chalcopyrite magnesium silicon nitride(110) surface, 4.9 Å thin film | HSE06@PBE | theoretical band gap 3.3 eV; vs measured: bulk MgSiN2 (Pna21): band gap = 5.6 eV (X-ray emission and absorption)